Computed values

Cd3Zn3SeTe5 (space group P3m1, no. 156) | DFT (LDA) | calculated gap between filled and empty levels 0.123 eV
LuBiO4 (space group C2/c, no. 15), (010) surface, 10.9 Å film | HSEsol+SOC | calculated smallest direct gap 2.541 eV